ZnSnAs2 in R3m; r²SCAN+rVV10; electrons per atom (filled shells, Zn 3d) 10; band centre from the Fermi level (filled shells, Zn 3d) -7.15 eV; electrons per atom (filled shells, Sn 5s) 1.3; band centre from the Fermi level (filled shells, Sn 5s) -8.46 eV; electrons per atom (filled shells, Sn 5p) 2.2; electrons per atom (filled shells, As 4s) 1.7